DFT results

When Co2Ir (space group No. 12) is calculated with r²SCAN (remark: doubtful: it includes the strain energy of another functional's geometry), the energy of formation is 0.0 eV/atom.
When the (0001) facet of Ge4Ti6Zr (space group No. 166) (thickness t = 21.1 Å) is calculated with vdW-DF2 (remark: doubtful: it includes the strain energy of another functional's geometry), the surface energy is 1.3 J/m2.
We ran r²SCAN on the (11-20) facet of Co4NiPd (space group No. 156) (thickness t = 6.3 Å) and found that its net moment is 1.5 μB/atom.
We ran vdW-DF-cx on the neutral chlorine vacancy (VCl) in AgCl2Li (space group No. 122) (cell size N_atoms = 32) and found that its calculated gap between filled and empty levels is 0.243 eV.
When CoGeTi (space group No. 62) is calculated with HSE, the density of states within about 0.4 eV of the Fermi level is 0.455 states/eV per atom.
When the (010) surface of Zr2NiCu (space group P21/m) (6.2 Å film) is calculated with BLYP (remark: doubtful: it includes the strain energy of another functional's geometry), the surface energy is 1.6 J/m2.
We ran r2SCAN+SOC on the (10-11) facet of Ga8Pt6Si (space group No. 148) (thickness t = 11.7 Å) (remark: doubtful: it includes the strain energy of another functional's geometry) and found that its surface energy is 1.3 J/m2.
When the (110) facet of NbPtSi (space group No. 62) (thickness t = 9.8 Å) is calculated with GGA-PBEsol, the calculated band gap is 0.0 eV.
When GeMnSc (space group No. 62) is calculated with GGA-PBEsol (remark: not the ground state), the net moment is 0.7 μB/atom.
We ran HSE on the (100) facet of ordered CdS0.2Te0.8 (space group No. 119) (thickness t = 6.8 Å) and found that its surface energy is 0.3 J/m2.
When the (11-20) facet of AgBaGaMg (space group No. 160) (thickness t = 4.7 Å) is calculated with HSE, the work function is 3.0 eV.
We ran SevenNet-0 (machine-learned potential) on the (001) surface of CaPtSi (space group P213) (9.5 Å film) and found that its surface energy is 1.0 J/m2.
We ran r²SCAN on Zr2AgZn6 (space group P6/mmm) and found that its calculated band gap is 0.0 eV.
We ran LDA on the (100) facet of AsBaCaCdP (space group No. 36) (thickness t = 8.7 Å) and found that its calculated band gap is 0.7 eV.
We ran r2SCAN+SOC on a neutral interstitial helium atom (He_i) in HfN4Ti2 (space group No. 63) (cell size N_atoms = 42) and found that its density of states within about 0.4 eV of the Fermi level is 0.073 states/eV per atom.
We ran LDA on a magnesium substitutional on scandium (MgSc) (site 2 of 2) in GaN4Sc2Y (space group No. 6) (1 out of 8) (remark: doubtful) and found that its net spin moment of the cell is 0.380 μB and its largest spin moment on one atom is 0.080 μB.
We ran HSE12s on the (110) facet of P2ScZr (space group No. 123) (thickness t = 7.9 Å) and found that its density of states within about 0.2 eV of the Fermi level is 0.216 states/eV per atom.
When the (010) facet of ordered In0.8Ga0.2P0.2As0.8 (space group No. 8) (thickness t = 4.2 Å) is calculated with HSE, the surface energy is 0.4 J/m2.
We ran rev-vdW-DF2 on an iridium substitutional on niobium (IrNb) in a sheet of Nb2PdTe6 (1 out of 6) (remark: doubtful: it includes the strain energy of another functional's geometry) and found that its substitution energy is 2.0 eV.
We ran GGA-PBEsol on S substituting for N in Mn3N2 (space group I4/mmm) (1 in 10) (remark: not the ground state; doubtful) and found that its lattice constant a is 2.818 Å, its lattice constant c is 12.15 Å, its mean distance from the doped site to its 6 nearest neighbours is 2.232 Å and its change in volume per atom is 4.266 %.
When Al5AsGaP5 (space group No. 156) is calculated with BEEF-vdW, the calculated widest gap near the Fermi level is 1.498 eV and the calculated gap between filled and empty levels is 1.498 eV.
When La7LuO28Si8 (space group No. 1) is calculated with HSE (remark: doubtful: it includes the strain energy of another functional's geometry), the energy of mixing from Lu2Si2O7 and La2Si2O7 in the P43212 structure is 9.359 meV/atom.
We ran r²SCAN on Zr6PdSn2 (space group P31m) and found that its density of states within about 0.4 eV of the Fermi level is 0.891 states/eV per atom.
We ran r2SCAN+D4 on the neutral oxygen vacancy (VO) (next to 1 Cd and 3 Zn) in CdO6Zn5 (space group No. 21) (cell size N_atoms = 24) and found that its calculated widest gap near the Fermi level is 1.553 eV and its calculated gap between filled and empty levels is 1.553 eV.